First-principles data

Rb5Cl4I (C2/m, no. 12) was studied in HSE, where its a-axis lattice constant equals 15.98 Å, its b-axis lattice constant equals 4.811 Å, its unit-cell parameter c equals 11.85 Å, its density ρ equals 2.913 g cm⁻³, its mean distance to the closest neighbouring atom equals 3.327 Å and its lattice parameter β (conventional cell) equals 119.4 degrees.
Within vdW-DF-cx, Pt substituting for Rh (site 4 of 4) in ScNb2Rh9 (P4/mmm) (11.1% Pt) is found to have a mean density of states in a window of roughly ±0.4 eV centred on E_F of 0.742 states/eV per atom.
a (100)-oriented Ra2ZrO4 surface (I4/mmm, no. 139) (10.5 Å film) was studied in r2SCAN+rVV10, where its computed energy band gap equals 2.53 eV.
Within r²SCAN, a neutral Cu vacancy (site 2 of 5) in SrZrCu10 (Pmmm) (24-atom cell) is found to have a mean density of states in a window of roughly ±0.4 eV centred on E_F of 0.521 states/eV per atom.